First-principles data

| compound | symmetry | case | functional | result | lab value |
|---|---|---|---|---|---|
| BaN2 | P4_2/mnm | - | r2SCAN meta-GGA | formation energy from the elements -0.6 eV/atom | BaN2 (C2/c): formation enthalpy = -41 kcal/mol (298 K) |
| FeScTaO5 | P21/c | - | r2SCAN+U | formation energy from the elements -3.0 eV/atom | - |
| TiMo2Te4 | P-1 | - | r2SCAN+rVV10 | volume per atom 23 Å^3/atom | - |
| Na3In2 | P4132 | - | r2SCAN meta-GGA | shear modulus 10 GPa; Young's modulus 26 GPa | - |
| Cu3Co9O16 | C222 | - | r2SCAN+U | volume per atom 9 Å^3/atom | - |
| MgZn4Te5 | R3m | - | HSE06+D3 | formation energy from the elements -0.6 eV/atom | - |
| Au2SbSe3 | Pbcm | - | r2SCAN+rVV10 | formation energy from the elements -0.1 eV/atom | - |
| Mn2MoO6 | P4_2/mnm | - | r2SCAN+U | density 5.21 g cm⁻³ | - |
| Ca5MnBi2N2 | P4/mmm | - | r2SCAN+rVV10 | maximum on-site magnetic moment 3.65 μB; magnetization 0.00 T; magnetic energy difference ΔE = E_other − EFM (lowest-energy other order) -156.9 meV per magnetic atom | - |
| CoSi9 | R-3m | - | r2SCAN meta-GGA | formation energy from the elements 0.0 eV/atom | - |
| Cs3RbPb2Sn2 | Cc | - | HSE06 hybrid DFT | theoretical band gap 1.1 eV | - |
| HfAuGa | F-43m | - | r2SCAN meta-GGA | net spin moment 0.0 μB/atom | - |
| RuPoBr6 | P-31c | - | r2SCAN+rVV10 | formation energy from the elements -0.4 eV/atom | - |
| Co3GaGe3 | F222 | double counting: fixed, bands: r2scan, kelvin: 600 | r2SCAN+DMFT at 600 K with a fixed double counting, paramagnetic | paramagnetic DMFT band gap 0.0 eV; mass enhancement m*/m from DFT+DMFT 1.23; DMFT Sommerfeld coefficient per mole of formula units 1.8 mJ/(mol K²); largest long-time local moment (z component, paramagnetic DMFT) 0.04 μB; maximum DMFT instantaneous local moment √⟨m_z²⟩ 1.35 μB | - |
| Co6NiPd | Fm-3m | double counting: fixed, bands: r2scan, kelvin: 600 | r2SCAN+DMFT at 600 K with a fixed double counting, paramagnetic | paramagnetic DMFT band gap 0.0 eV; largest long-time local moment (z component, paramagnetic DMFT) 0.83 μB; maximum DMFT instantaneous local moment √⟨m_z²⟩ 1.62 μB | - |
| Fe3Ni3C | Pbcm | - | DFT (PBEsol) | net spin moment 0.0 μB/atom | - |
| SrCaAgF5 | P4/nmm | - | r2SCAN meta-GGA | density 4.73 g cm⁻³; energy relative to the most stable decomposition products 35 meV/atom; cohesive energy 4.83 eV/atom | - |
| ZnCo2HfO6 | Pna2_1 | ISPIN = 1 | r2SCAN+U | volume per atom 10 Å^3/atom | - |
| Mn3Co3Ga2 | Pmmm | - | r2SCAN meta-GGA | shear modulus 58 GPa; Young's modulus 146 GPa | - |
| Al3V2O8 | P2_1 | - | HSE06 hybrid DFT | theoretical minimum direct band gap 2.15 eV; density 4.35 g cm⁻³; energy relative to the most stable decomposition products 30 meV/atom | - |
| MgBeTe2 | P4_12_12 | - | r2SCAN+rVV10 | formation energy from the elements -0.7 eV/atom | - |
| Ti8C3N2 | C2/m | - | r2SCAN meta-GGA | net spin moment 0.0 μB/atom | - |
| Fe3Ru4Ga | Im-3m | - | r2SCAN meta-GGA | bulk modulus B0 232 GPa | - |
| MgTi2Te4 | Fd-3m | - | r2SCAN+rVV10 | volume per atom 29 Å^3/atom | - |